First-principles data

* V_O defect in the interface region of a-Al₂O₃ on a-InGaZn₄O₇, 3.8 Å from interface 2 in a-InGaZn₄O₇, coordinated by 1 Ga, 1 In and 1 Zn: r2SCAN (remark: one site in one model; the defect moves or rebonds away from this site; a nearby site is lower; a lower state of another sort isn't counted; not converged with the cell's size; a lower structure may be missing; the same calculation in HSE06 missed its lab check) effective electron correlation energy, U_eff, of the defect in charge state +1 -0.31 eV
* gaseous IrF3⁻, quartet, anion of: iridium trifluoride: r2SCAN-D4//ωB97X-D3(BJ) (remark: a ground state's spin is unsure) electronic energy of the doublet relative to the quartet 0.19 eV
* bare TiN(100), ordered monolayer of the thiol C12H26S (R-SH → RS* + ½ H2, R = dodecyl), 3.74 molecules per nm², 1 per cell: rev-vdW-DF2 (remark: this kind of calculation missed its lab check; such changes were mostly too negative) coating-induced work function change 0.88 eV
* calcium- and silicon-codoped wurtzite AlN, with 4.17% and 4.17% of cation sites occupied, respectively, stress-free, single Al₄₄Ca₂Si₂N₄₈ special quasirandom structure, collective polarization reversal through the hexagonal-BN-like intermediate: r2SCAN (remark: not checked against measurements) switching barrier Eb 257.4 meV per formula unit, end-point energy difference of the switching path (final minus initial) at fixed dopant arrangement 2.5 meV per formula unit, spontaneous polarisation along c, taken as half the switched charge 133.4 μC cm⁻²
* gas-phase dissociative electron attachment e⁻ + SnCl3(OiPr) → SnCl2(OiPr) + Cl⁻: B2GP-PLYP-D3(BJ)//ωB97X-D3(BJ) (remark: not checked against measurements) thermodynamic threshold (T = 0 K) 0.03 eV
* wurtzite-structure GaN with 8.33% of its cation sites occupied by Sc, uniform switching path through layered-hexagonal, (0001) film, ε_biax = +2%, one quasirandom Ga₄₄Sc₄N₄₈ cell: LDA (remark: not checked against measurements) switching barrier Eb 408.8 meV per formula unit, end-point energy difference of the switching path (final minus initial) at fixed dopant arrangement 0.0 meV per formula unit
* amorphous SiO2 with 4.1 OH per nm², reaction WF6 → WF5* + F* at a full inhibitor layer of acetic acid (bound by AcOH + OH* → C2H3O2* + H2O; 3.4 per nm²), 1.45 nm² cell: optB88-vdW//r2SCAN+rVV10 (remark: not checked against measurements; one patch of a glass that a learned potential made; the slab has a lower form) transition-state energy relative to the separated reactants 0.67 eV, reaction barrier from the adsorbed state 1.18 eV, inhibitor-induced shift in transition-state energy (inhibited minus uninhibited surface, each at its best site) 0.28 eV
* amorphous InGaZnO₄ with a low mass density of 5.24 g cm⁻³, O atom (bonded to 1 In and 2 Ga; 2.69 Å from the defect) at an O vacancy (charge 0; the missing O was bonded to 2 Ga and 1 Zn; nearest metals Ga at 1.6 Å, Ga at 1.7 Å, Zn at 2.6 Å, Ga at 3.3 Å and Zn at 3.5 Å): r2SCAN (remark: such values missed their lab check; a learned potential made the glass) ¹⁷O C_Q 5.96 MHz, electric field gradient asymmetry parameter 0.36
* SiBr4 adsorbed on Si-terminated hexagonal MoSi2(10-11): rev-vdW-DF2 longest Br-Si bond length in the adsorbate 2.22 angstrom
* InMe3 adsorbed on bare hexagonal La2O3(0001), molecularly adsorbed at 0.83 per nm²: HSE06-D3//r2SCAN+rVV10 (remark: not checked against measurements) E_slab+ads − E_slab − E_ads,free -1.95 eV
* Ni–Cu pair (neutral atoms, isolated), lowest electronic state found, head-on collision, vs. center-of-mass energy: scalar-relativistic r2SCAN (remark: not checked against measurements) r_min at 1000 eV 0.531 angstrom, r_min at 3000 eV 0.3802 angstrom
* gas-phase electron-impact dissociative ionization SiCl₂Br + e⁻ → Cl⁺ + SiClBr + 2e⁻: PBE0-D3(BJ)//ωB97X-D3(BJ) (remark: not checked against measurements) thermodynamic threshold (T = 0 K) 15.97 eV